formula; case; theory; remark; result
GaN(0001̄) surface with hydrogen adatoms; "reaction GeH4(g) + H* → GeH3* + H2(g) (exchange with a surface group; the molecule's Ge atom gives one of its own H atoms to the leaving group, and takes the surface's) at a surface N atom, H on 3 of every 4 surface atoms, 1.05 nm² slab cell"; RPBE//r2SCAN+rVV10; "not checked against measurements; a lower path may exist"; "activation barrier (from an intermediate) 2.84 eV; transition-state energy (relative to the separated reactants) 2.86 eV; reverse barrier (from the adsorbed products) 2.32 eV"
Ge(111), with one H on each top Ge atom; etch step (*Ge)GeH2F → *GeH + GeHF(g) (GeHF leaving), 1.25 nm² cell; rev-vdW-DF2//r2SCAN+rVV10; r2SCAN+rVV10 missed its lab check on barriers; "activation barrier 1.46 eV; overall barrier (largest rise from any state to a later one, desorption included) 1.52 eV"
β-Si₃N₄(0001) with respective NH₂ and NH surface densities of 6.0 and 6.0 nm⁻²; reaction N-H* + In(NMe2)3 → N-In(NMe2)2* + HNMe2 (first ligand exchange), slab area 1.50 nm² per cell; HSE06-D3(BJ)//r2SCAN+rVV10; r2SCAN+rVV10 missed its lab check on barriers; "activation barrier (from the adsorbed state) 0.51 eV; transition-state energy (relative to the separated reactants) -1.02 eV; reverse barrier (from the adsorbed products) 0.84 eV; overall barrier (largest rise from any state to a later one, desorption included) 0.53 eV"
H-covered AlN(0001); reaction GaCl(g) + H* → GaHCl* (insertion in a surface bond) at a surface Al atom, H on three top atoms in four, 1.00 nm² cell; r2SCAN+rVV10; "not checked against measurements; a lower path may exist; other bonds change too"; "activation barrier (from the start of the path) 2.48 eV; transition-state energy (relative to the separated reactants) -0.14 eV; reverse barrier 2.34 eV"
Re(0001) with its terrace covered by 3.8 Cl per nm²; etch step *ReCl2 + *Cl → ReCl3(g) (the Re is an adatom, and takes Cl from the terrace), 1.05 nm^2 surface supercell; RPBE//r2SCAN+rVV10; "not checked against measurements; a lower path may exist; the products lie above the transition state; the saddle covers only part of the step; the saddle may be that of another motion"; activation barrier 0.17 eV
hydroxylated α-cristobalite SiO₂(101) (single silanols, 4.9 OH/nm²); "reaction O-Sc(C5H5)2* + H2O → O-Sc(C5H5)(OH)* + CpH (co-reactant's ligand exchange; following O-H* + ScCp3 → O-Sc(C5H5)2* + CpH; the grafted Sc is bonded to one O and one OH of the surface), slab area 1.63 nm² per cell"; r2SCAN+rVV10; this method missed its lab check on barriers; "activation barrier (from the adsorbed state) 1.02 eV; transition-state energy (relative to the separated reactants) -0.10 eV; reverse barrier (from the adsorbed products) 0.44 eV"
Si(111) with all top-layer Si atoms singly H-terminated; reaction Si-H* + SiH(NMe2)3 → Si-SiH(NMe2)2* + HNMe2 (ligand exchange on a hydrogen-ended surface), slab area 1.15 nm² per cell; HSE06-D3(BJ)//r2SCAN+rVV10 with a ωB97M-V cluster correction; "not checked against measurements; a higher saddle may lie on the way; the saddle covers only part of the step"; "activation barrier (from the adsorbed state) 1.46 eV; transition-state energy (relative to the separated reactants) 0.83 eV; reverse barrier (from the adsorbed products) 0.99 eV; overall barrier (largest rise from any state to a later one, desorption included) 1.46 eV"
bare cubic TaN(100), distorted; reaction MoO2Cl2 → MoO2Cl* + Cl* (dissociative adsorption), 1.54 nm² cell; r2SCAN+rVV10; "this method missed its lab check on barriers; its electronic state is in doubt; other bonds change too; the ideal slab's distortion is peculiar to this cell; the saddle may be that of another motion"; "activation barrier (from the adsorbed state) 1.03 eV; transition-state energy (relative to the separated reactants) -5.73 eV; reverse barrier 0.01 eV"
SiOₓ glass (x = 1.5, simulated as Si₄₄O₆₆); reaction Si-O + NH3 → Si-NH2 + H-O of one molecule with one Si-O bond, bond with the minimum transition-state energy among those sampled; rev-vdW-DF2 on r2SCAN+rVV10 geometries; "barely checked against measurements; the glass is a bond-switching model; probably about 0.2 eV too low, to judge by coupled cluster on molecules"; activation barrier (from the molecule's lowest state beside the bond) 0.97 eV
hydroxylated monoclinic HfO2(-111), with 2.3 terminal OH and 2.3 bridging OH per nm²; reaction O-H* + CoCp2 → O-Co(C5H5)* + CpH (first ligand exchange), 1.31 nm² cell; r2SCAN+rVV10; "this method missed its lab check on barriers; a higher saddle may lie on the way; a spin crossing wasn't calculated; the barrier may be largely the molecule's release from another site"; "activation barrier (from the adsorbed state) 1.24 eV; transition-state energy (relative to the separated reactants) 0.22 eV; reverse barrier (from the adsorbed products) 0.36 eV; overall barrier (largest rise from any state to a later one, desorption included) 1.24 eV"
(100)-oriented HfF₄ surface; ligand transfer F* + HI → I* + HF, which hands I to a top Hf atom (originally bonded to 6 F), 1.52 nm^2 surface supercell; ωB97M-V//r2SCAN+rVV10; "r2SCAN+rVV10 missed its lab check on barriers; a lower path may exist"; "activation barrier (from the adsorbed state) 0.85 eV; transition-state energy (relative to the separated reactants) 0.19 eV; reverse barrier (from the adsorbed products) 0.30 eV; overall barrier (largest rise from any state to a later one, desorption included) 1.04 eV"
OH-covered a-InGaZnO₄ with 6.9 OH nm⁻²; "reaction O-H* + O-SiH2I* → (O)2SiH2* + HI (later ligand exchange; following O-H* + SiH2I2 → O-SiH2I* + HI; the grafted Si is bonded to one O of the surface), periodic surface cell, 1.16 nm²"; rev-vdW-DF2//r2SCAN+rVV10; "r2SCAN+rVV10 missed its lab check on barriers; one patch of a glass that a learned potential made; the forward barrier counts from a state in which a bond has already changed; the saddle may be that of another motion"; "activation barrier (largest rise from a minimum to a saddle) 0.54 eV; reverse barrier (from an intermediate) 1.05 eV; overall barrier (largest rise from any state to a later one, desorption included) 0.85 eV"
hydroxylated wurtzite-structure ZnO(101̄0) slab with 3.0 on-top OH, 3.0 bridging OH and 3.0 H₂O per nm²; reaction O-H* + SiH(NMe2)3 → O-SiH(NMe2)2* + HNMe2 (first ligand exchange), periodic surface cell, 1.34 nm²; HSE06-D3(BJ)//r2SCAN+rVV10; "r2SCAN+rVV10 missed its lab check on barriers; a higher saddle may lie on the way; a lower path may exist"; "activation barrier (from the adsorbed state) 0.59 eV; transition-state energy (relative to the separated reactants) -0.22 eV"
dimerized Si₀.₅Ge₀.₅(100) with OH at the Si end and H at the Ge end of each dimer, on alternating sides of the row; etch step (*GeH)(*Si)2Si(OH) + HBr(g) → (*GeH)(*Si)2SiBr + H2O(g) (HBr replacing OH), central Si, starting bonds to O/Si/Si/Ge = 1.66/2.35/2.36/2.47 Å, dissociation of the 1.66 Å bond, 1.22 nm² per cell; RPBE//r2SCAN+rVV10; "r2SCAN+rVV10 missed its lab check on barriers; one random arrangement of the alloy"; "activation barrier (from the adsorbed state) 0.75 eV; transition-state energy (relative to the separated reactants) 0.67 eV; reverse barrier (from the adsorbed products) 0.83 eV"
otherwise H-terminated (111) face of diamond; "reaction SiH3* → SiH2* + H* (decomposition of an adsorbed fragment; the group's H moves to a surface C atom that is two bonds from its site) at two neighbouring top atoms (C-SiH3 and bare C), slab area 0.88 nm² per cell"; HSE06-D3(BJ)//r2SCAN+rVV10; r2SCAN+rVV10 missed its lab check on barriers; "activation barrier 0.52 eV; reverse barrier 1.03 eV"
La₂Si₂O₇ glass; reaction Si-O + H2S → Si-SH + H-O of one molecule with one Si-O bond, at one 1.61 Å bond chosen for a low-energy saddle point, where the Si under attack has 4 O neighbours and the leaving O has 1 Si and 2 La, its other bonds lying at 99° and 109° to this one; rev-vdW-DF2 on r2SCAN+rVV10 geometries; "barely checked against measurements; a learned potential made the glass; other bonds change too; probably about 0.2 eV too low, to judge by coupled cluster on molecules; the search is unsure in glasses with a metal; includes the molecule's move from another atom, where it may react more easily; the attacked bond doesn't fully break"; activation barrier (from the molecule's lowest state beside the bond) 0.50 eV
unpassivated clean InN(101̄0) surface; "reaction Ga(C2H5)3(g) → Ga(C2H5)2* + C2H5* (dissociative adsorption; Ga(C2H5)2 goes to the N atom and C2H5 to the In atom) at two top atoms that face each other across a trough (bare In and bare N), periodic surface cell, 1.61 nm²"; HSE06-D3(BJ)//r2SCAN+rVV10; r2SCAN+rVV10 missed its lab check on barriers; "activation barrier (from the adsorbed state) 0.07 eV; transition-state energy (relative to the separated reactants) -2.32 eV; reverse barrier 0.30 eV"
Cl-covered Ge(001)-2×1; "reaction AsH3(g) + Cl* → AsH2* + HCl(g) (exchange with a surface group; the two bonds swap partners) at a surface Sn atom next to Ge, 2.56 nm² cell"; ωB97M-V//r2SCAN+rVV10 with a CCSD(T) cluster correction; not checked against measurements; "activation barrier (from the adsorbed state) 0.89 eV; transition-state energy (relative to the separated reactants) 0.65 eV; reverse barrier (from the adsorbed products) 0.93 eV; overall barrier (largest rise from any state to a later one, desorption included) 0.89 eV"
amorphous Nb2O5; reaction Nb-O + NH3 → Nb-NH2 + H-O of one molecule with one Nb-O bond, at one 2.01 Å bond picked as typical, with the attacked Nb bonded to 5 O, and the leaving O to 3 Nb at angles of 105° and 124° to the bond; rev-vdW-DF2 on r2SCAN+rVV10 geometries; "barely checked against measurements; a learned potential made the glass; other bonds change too; probably about 0.2 eV too low, to judge by coupled cluster on molecules; the search is unsure in glasses with a metal; includes the molecule's move from another atom, where it may react more easily"; activation barrier (from the molecule's lowest state beside the bond) 1.77 eV
(110)-oriented MgF₂ surface; ligand transfer F* + SiHCl(CH3)2 → H* + SiFCl(CH3)2, which hands H to a top Mg atom (originally bonded to 5 F), 1.58 nm^2 surface supercell; HSE06-D3(BJ)//r2SCAN+rVV10; "r2SCAN+rVV10 missed its lab check on barriers; a lower path may exist; the barrier may be largely the molecule's release from another site"; "activation barrier (from the adsorbed state) 1.64 eV; transition-state energy (relative to the separated reactants) 0.57 eV; reverse barrier (from an intermediate) 0.06 eV"
hydroxylated α-Al₂O₃(0001) with 15.3 bridging OH per nm²; reaction O-H* + SiHMe(OEt)2 → O-SiHMe(OEt)* + EtOH (first ligand exchange), slab area 1.37 nm² per cell; HSE06-D3(BJ)//r2SCAN+rVV10; "r2SCAN+rVV10 missed its lab check on barriers; a higher saddle may lie on the way"; "activation barrier (from the adsorbed state) 1.07 eV; transition-state energy (relative to the separated reactants) 0.06 eV; reverse barrier (from the adsorbed products) 1.22 eV; overall barrier (largest rise from any state to a later one, desorption included) 1.07 eV"
clean (111) surface of nickel; etch step NF3(g) → 2 F (each on 3 Ni) + NF (on 3 Ni) (NF3 breaking its N-F bond), 0.83 nm^2 surface supercell; r2SCAN+rVV10; not checked against measurements; "activation barrier (from the adsorbed state) 0.06 eV; transition-state energy (relative to the separated reactants) -0.37 eV; reverse barrier 5.65 eV; overall barrier (largest rise from any state to a later one) 0.06 eV"
ZnSnO₃ glass; reaction Zn-O + NH3 → Zn-NH2 + H-O of one molecule with one Zn-O bond, at one 1.92 Å bond chosen for a low-energy saddle point, where the Zn under attack has 4 O neighbours and the leaving O has 2 Zn and 1 Sn, its other bonds lying at 123° and 125° to this one; PBE0-D3(BJ) on r2SCAN+rVV10 geometries; "barely checked against measurements; a learned potential made the glass; other bonds change too; probably about 0.2 eV too low, to judge by coupled cluster on molecules; the search is unsure in glasses with a metal; includes the molecule's move from another atom, where it may react more easily; the attacked bond doesn't fully break"; activation barrier (from the molecule's lowest state beside the bond) 0.71 eV
GaF3(01-12) at its fivefold site; ligand transfer F* + HBr → Br* + HF, which hands Br to a top Ga atom (originally bonded to 5 F), 2.01 nm² cell; RPBE//r2SCAN+rVV10; "r2SCAN+rVV10 missed its lab check on barriers; a higher saddle may lie on the way; a lower path may exist; the saddle covers only a later part of the step"; "activation barrier (from the start of the path) 0.66 eV; transition-state energy (relative to the separated reactants) 0.30 eV; overall barrier (largest rise from any state to a later one, desorption included) 0.67 eV"
monolayer MoS2, with one top S in 16 missing; reaction AlMe3 → AlMe2* + Me* (dissociative adsorption), periodic surface cell, 1.40 nm²; r2SCAN+rVV10; "this method missed its lab check on barriers; a spin crossing wasn't calculated; a structure isn't fully relaxed; its electronic state is in doubt; the path was followed in a higher electronic state"; "activation barrier (from the adsorbed state) 1.31 eV; transition-state energy (relative to the separated reactants) 0.67 eV; reverse barrier 0.17 eV; overall barrier (largest rise from any state to a later one) 1.31 eV"
LaF3(0001); ligand transfer F* + Al(CH3)2(OCH3) → OCH3* + AlF(CH3)2, which hands OCH3 to a top La atom (originally bonded to 9 F), 1.33 nm² cell; rev-vdW-DF2//r2SCAN+rVV10; "r2SCAN+rVV10 missed its lab check on barriers; a higher saddle may lie on the way; a lower path may exist; other bonds change too"; "activation barrier (from the adsorbed state) 1.16 eV; transition-state energy (relative to the separated reactants) -0.80 eV; reverse barrier (from the adsorbed products) 0.96 eV; overall barrier (largest rise from any state to a later one, desorption included) 1.89 eV"
glassy AlOF; ligand transfer F* + SiCl(CH3)3 → Cl* + SiF(CH3)3, which hands Cl to a top Al atom (originally bonded to 4 F and 2 O), 1.39 nm^2 surface supercell; rev-vdW-DF2//r2SCAN+rVV10; "r2SCAN+rVV10 missed its lab check on barriers; one site of one small amorphous model; the starting site has a lower form"; "activation barrier (from the adsorbed state) 1.05 eV; transition-state energy (relative to the separated reactants) 0.49 eV; reverse barrier (from the adsorbed products) 1.65 eV"
amorphous Si₂N₂O surface with 1.7 NH₂/nm², 3.4 OH/nm² and 3.4 NH/nm²; etch step (*N)(*O)2Si(NH2) + HF(g) → (*N)(*O)SiF(NH2) + *OH (HF breaking the Si-O back bond, with a neighbouring group of the surface as the proton's relay), Si site with initial bond lengths Si-O 1.63, 1.64 Å and Si-N 1.71, 1.72 Å, breaking the 1.63 Å bond, 1.18 nm² cell; RPBE//r2SCAN+rVV10; "r2SCAN+rVV10 missed its lab check on barriers; its edge-sharing tetrahedra may be unusually reactive; one patch of a glass that a learned potential made; one site of one small amorphous model; the surface is metastable, as it has a lower form"; "activation barrier (from the adsorbed state) 1.84 eV; transition-state energy (relative to the separated reactants) 1.24 eV; reverse barrier 1.09 eV"
fluorinated m-ZrO₂(1̄11) with F density 18.0 nm⁻²; etch step HCl(g) → Cl (on 1 Zr) + H (on 1 O), with the surface's Zr-F, Zr-F and Zr-F formed, and F-Zr, Zr-F and Zr-F parted (HCl splitting its H-Cl bond, starting over Zr and O), supercell cross-section 1.33 nm²; RPBE//r2SCAN+rVV10; "not checked against measurements; a higher saddle may lie on the way; the saddle covers only a later part of the step; the surface is metastable, as it has a lower form"; "activation barrier (from the adsorbed state) 1.39 eV; transition-state energy (relative to the separated reactants) 1.68 eV; overall barrier (largest rise from any state to a later one) 1.72 eV"
p-OSG (SiCOH) with 2 CH3 per 3 Si (cell composition Si₂₇C₁₈O₄₅H₅₄); reaction Si-CH3 + H2S → Si-SH + CH4 of one molecule with one Si-CH3 bond, bond with the minimum transition-state energy among those sampled; PBE0-D3(BJ) on r2SCAN+rVV10 geometries; "barely checked against measurements; the glass is a bond-switching model; probably about 0.2 eV too low, to judge by coupled cluster on molecules"; activation barrier (from the molecule's lowest state beside the bond) 2.47 eV
Ta(110) with its terrace covered by 4.9 Cl per nm²; etch step *TaOCl + *Cl → TaOCl2(g) (the Ta is an adatom, and takes Cl from the terrace), 1.23 nm^2 surface supercell; RPBE//r2SCAN+rVV10; not checked against measurements; "activation barrier 0.53 eV; reverse barrier (from an intermediate) 0.19 eV"
(011̄2)-oriented InF₃ surface; ligand transfer F* + BBr3 → Br* + BFBr2, which hands Br to a top In atom (originally bonded to 6 F), 1.17 nm^2 surface supercell; RPBE//r2SCAN+rVV10; "r2SCAN+rVV10 missed its lab check on barriers; no saddle was found"; activation barrier (from the adsorbed state) -0.28 eV